Calculated properties

r2SCAN meta-GGA predicts that a monovacancy in alpha-germanium (using measured cell parameters, net charge -4) has an atoms-in-molecules (AIM) charge of one germanium atom 1.8 Å from the defect's center of 0.12 e, a mean QTAIM charge q(Ge) of 3 atoms 2.0 Å from the centre of the defect of 0.07 e, a mean QTAIM charge q(Ge) of 3 atoms 3.8 Å from the centre of the defect of -0.03 e and a mean QTAIM charge q(Ge) of 9 atoms 3.9 Å from the centre of the defect of -0.03 e.
r²SCAN on r²SCAN+rVV10 geometries gives a Ge atom (in GeH3; bonded to 3 H, and to Si of the surface) of reacted GeH4 (split into GeH3 (on Si) and H (on Si)) on bare Si(100) in the p(2×2) buckled-dimer reconstruction (adsorbate coverage of 0.85 per nm²) (remark: other products may be lower) a ground-state Bader charge of Ge of 0.83 e, a net Bader charge of the core-ionized germanium atom, core-hole charge included of 0.59 e and a number of electrons gained by the adsorbate on core-hole formation from Bader analysis, which overestimates the charge transfer of 0.71.
r2SCAN meta-GGA gives a vacant oxygen site in quartz-type germania (charge 0, atom: Ge with 3 O at 1.77 to 1.78 Å and 1 Ge at 2.51 Å, 1.5 Å from the defect) (remark: the vacancy's electrons may be shared out unevenly) a ground-state Bader charge of Ge of 1.89 e and a change in Ge Bader charge relative to the perfect crystal of -0.63 e.
r2SCAN meta-GGA gives boron on the germanium site neighboring a vacant silicon site in zinc-blende Si₀.₅Ge₀.₅ (F4̄3m) (an ordered alloy, charge +1, atom: Ge with 3 Si at 2.39 to 2.42 Å, 2.3 Å from the defect) a ground-state Bader charge of Ge of -0.28 e.